When GeMnSb2Se4Te (Cm) is calculated with r2SCAN meta-GGA, the density is 5.559 g/cm3, the avg. NN distance rNN is 2.626 Å, the a is 12.76 Å, the lattice parameter b is 5.852 Å, the cell length c is 9.113 Å and the lattice parameter β (conventional cell) is 134.4 deg.
When Nb2Si6Ti (C222) is calculated with DFT (PBEsol), the density is 5.228 g/cm3, the avg. NN distance rNN is 2.558 Å, the a is 4.734 Å, the lattice parameter b is 8.227 Å, the cell length c is 6.560 Å and the average distance from the Nb site to its 10 nearest neighbors is 2.685 Å.
We ran DFT (PBEsol) on F4MgMn (Cmmm) and found that its density is 3.592 g/cm3, its avg. NN distance rNN is 2.014 Å, its a is 6.736 Å, its lattice parameter b is 6.745 Å, its cell length c is 3.159 Å and its average distance from the Mn site to its 6 nearest neighbors is 2.105 Å.
We ran DFT (PBE) on ordered Ge0.5Sn2.5N4 (I-4) and found that its density is 6.297 g/cm3, its avg. NN distance rNN is 1.996 Å, its a is 7.479 Å, its cell length c is 7.337 Å and its average distance from the Sn site to its 4 nearest neighbors is 2.070 Å.
We ran DFT (PBEsol) on Zr3Si3Sb8 (P-6) and found that its density is 6.761 g/cm3, its avg. NN distance rNN is 2.827 Å, its a is 11.22 Å, its cell length c is 3.003 Å and its average distance from the Sb site to its first coordination shell is 2.902 Å.
We ran DFT (PBEsol) on B2 AlSc (Pm-3m) (-2.4% equibiaxial strain in (001)) and found that its density is 3.226 g/cm3, its avg. NN distance rNN is 2.889 Å, its shortest Al–X distance (X in the first shell) is 2.889 Å, its maximum distance from Al to its first-shell neighbors is 2.889 Å and its lattice strain Δd/d0 of the (001) planes is 4.176 %.
When Al2BiP (R3m) is calculated with DFT (PBEsol), the density is 4.748 g/cm3, the avg. NN distance rNN is 2.471 Å, the a is 4.160 Å, the cell length c is 20.58 Å and the average distance from the P site to its 4 nearest neighbors is 2.459 Å.
When CdCuMg2O4 (P4mm) is calculated with rev-vdW-DF2, the density is 5.363 g/cm3, the avg. NN distance rNN is 2.051 Å, the a is 3.855 Å, the cell length c is 6.014 Å and the average distance from the Cu site to its 4 nearest neighbors is 1.929 Å.
We ran DFT (PBEsol) on CuO (P6_3mc) and found that its density is 5.996 g/cm3, its avg. NN distance rNN is 1.898 Å, its a is 3.083 Å, its cell length c is 5.351 Å and its average distance from the Cu site to its 4 nearest neighbors is 1.931 Å. As measured, CuO (tenorite, C2/c) has a density of 6.4 g/cm³.
We ran DFT (PBE) on Ge3Sn3C2 (R3m) and found that its density is 6.031 g/cm3, its avg. NN distance rNN is 2.276 Å, its a is 3.465 Å, its cell length c is 47.49 Å and its average distance from the Sn site to its 4 nearest neighbors is 3.001 Å.
We ran DFT (PBEsol) on Fe2MnNi9 (Cmmm) and found that its density is 8.994 g/cm3, its avg. NN distance rNN is 2.456 Å, its a is 4.947 Å, its lattice parameter b is 14.83 Å, its cell length c is 3.497 Å and its average distance from the Mn site to its 12 nearest neighbors is 2.486 Å.
When BaNi4PbSi2 (P-6m2) is calculated with DFT (PBEsol), the density is 7.806 g/cm3, the avg. NN distance rNN is 2.487 Å, the a is 3.912 Å, the cell length c is 10.20 Å and the average distance from the Ba site to its 14 nearest neighbors is 3.409 Å.
When ordered Si0.5Sn0.5 (P3m1) is calculated with DFT-LDA, the density is 4.646 g/cm3, the avg. NN distance rNN is 2.502 Å, the a is 4.178 Å, the cell length c is 10.41 Å and the average distance from the Sn site to its 4 nearest neighbors is 2.671 Å.
When Si2Ti (Fm-3m) is calculated with DFT (PBEsol), the density is 3.402 g/cm3, the avg. NN distance rNN is 2.545 Å, the a is 5.878 Å and the smallest separation between any titanium atom and another atom is 2.545 Å. As measured, Si2Ti (Fddd) has a density of 4 g/cm³ (300 K).
We ran DFT (PBE) on Cd3SSe2 (Imm2) and found that its density is 5.116 g/cm3, its avg. NN distance rNN is 2.610 Å, its a is 4.321 Å, its lattice parameter b is 12.97 Å, its cell length c is 6.108 Å and its average distance from the Cd site to its 4 nearest neighbors is 2.647 Å.
We ran DFT (PBEsol) on HfO3Pb (Pnma) and found that its density is 10.56 g/cm3, its avg. NN distance rNN is 2.171 Å, its a is 5.782 Å, its lattice parameter b is 8.164 Å, its cell length c is 5.778 Å and its smallest separation between any lead atom and another atom is 2.550 Å.
When AlHf2LiO6 (P4/mmm) is calculated with DFT (PBE), the density is 6.149 g/cm3, the avg. NN distance rNN is 2.163 Å, the a is 4.026 Å, the cell length c is 8.112 Å and the average distance from the Hf site to its 6 nearest neighbors is 2.038 Å.
We ran DFT (PBEsol) on Cd2GeO6Sn (R3) and found that its density is 7.491 g/cm3, its avg. NN distance rNN is 1.984 Å, its a is 5.407 Å, its cell length c is 13.45 Å and its average distance from the Cd site to its 3 nearest neighbors is 2.183 Å.
When PW (Fm-3m) is calculated with r2SCAN meta-GGA, the density is 11.81 g/cm3, the avg. NN distance rNN is 2.472 Å, the a is 4.943 Å and the smallest separation between any tungsten atom and another atom is 2.472 Å. Measurements on PW (Pnma) find a density of 12.4 g/cm³.
When CTeZn3 (P3m1) is calculated with DFT (PBEsol), the density is 6.869 g/cm3, the avg. NN distance rNN is 2.262 Å, the a is 3.714 Å, the cell length c is 6.795 Å and the average distance from the Te site to its 3 nearest neighbors is 2.663 Å.
We ran r2SCAN meta-GGA on InB2Sb3 (Imm2) and found that its density is 6.075 g/cm3, its avg. NN distance rNN is 2.378 Å, its a is 3.950 Å, its lattice parameter b is 12.02 Å, its cell length c is 5.778 Å and its average distance from the B site to its 4 nearest neighbors is 2.333 Å.
When B1 HNa is calculated with DFT (PBE), the density is 1.415 g/cm3, the avg. NN distance rNN is 2.415 Å, the a is 4.830 Å and the average distance from the Na site to its 6 nearest neighbors is 2.415 Å. When it is measured, the density is 1.4 g/cm³ (rock-salt) and a = 4.88 Å (rock salt, X-ray diffraction).
We ran DFT (PBEsol) on Mg7Sn (P-6m2) and found that its density is 2.667 g/cm3, its avg. NN distance rNN is 3.122 Å and its average distance from the Sn site to its 12 nearest neighbors is 3.171 Å.
We ran DFT (PBEsol) on BiInLuRh2 (I4mm) and found that its density is 10.38 g/cm3, its avg. NN distance rNN is 2.690 Å, its a is 4.315 Å, its cell length c is 12.10 Å and its average distance from the Lu site to its 16 nearest neighbors is 3.505 Å.
When CdHf2MgO6 (Pmn2_1) is calculated with DFT (PBEsol), the density is 8.379 g/cm3, the avg. NN distance rNN is 2.082 Å, the a is 7.831 Å, the lattice parameter b is 5.564 Å, the cell length c is 5.365 Å and the average distance from the Hf site to its 6 nearest neighbors is 2.075 Å.
When Janus SSeSn (P3m1) is calculated with rev-vdW-DF2, the density is 5.162 g/cm3, the avg. NN distance rNN is 2.657 Å, the a is 3.776 Å, the cell length c is 5.985 Å and the average distance from the Sn site to its 6 nearest neighbors is 2.671 Å.
We ran DFT (PBEsol) on Mg2PbTe6Zn3 (P3m1) and found that its density is 5.239 g/cm3, its avg. NN distance rNN is 2.713 Å, its a is 4.405 Å, its cell length c is 22.96 Å and its average distance from the Pb site to its 4 nearest neighbors is 3.097 Å.
We ran r2SCAN meta-GGA on Al2As4ScY (I4/mmm) and found that its density is 4.815 g/cm3, its avg. NN distance rNN is 2.733 Å, its a is 5.494 Å, its cell length c is 11.14 Å and its average distance from the Y site to its 6 nearest neighbors is 2.785 Å.
When F2Fe2OS2Sr2 (I4/mmm) (ferromagnetic (101) planes stacked antiferromagnetically) is calculated with DFT (PBE), the density is 4.591 g/cm3 and the avg. NN distance rNN is 2.351 Å.
We ran DFT (PBEsol) on CuHgNaTe2 (P-4m2) and found that its density is 6.475 g/cm3, its avg. NN distance rNN is 2.813 Å, its a is 4.551 Å, its cell length c is 6.715 Å and its average distance from the Cu site to its 4 nearest neighbors is 2.804 Å.
We ran DFT (PBE) on ScFeTa2O8 (Imm2) and found that its density is 6.915 g/cm3, its avg. NN distance rNN is 1.991 Å, its a is 6.712 Å, its lattice parameter b is 6.771 Å, its cell length c is 6.242 Å and its average distance from the Fe site to its 6 nearest neighbors is 2.061 Å.
We ran DFT (PBEsol) on AuCd3 (Pm-3m) (+0.8% equibiaxial strain in (001)) and found that its density is 11.54 g/cm3, its avg. NN distance rNN is 2.996 Å, its shortest Cd–X distance (X in the first shell) is 2.996 Å, its maximum distance from Cd to its first-shell neighbors is 3.029 Å and its lattice strain Δd/d0 of the (001) planes is -1.389 %. In experiments on unstrained AuCd3 (Cu3P type, P63cm), the density is 10.88 g/cm³ (X-ray density, X-ray diffraction).